First-principles data

Q: What does rVV10 give for trigonal Ta2Zr2Se7S (P-3m1) (middle dopant–dopant configuration) (remark: doubtful: the cell, or its vacuum, may be too small for this result)?
A: The pair binding energy (negative = bound) is 0.027 eV.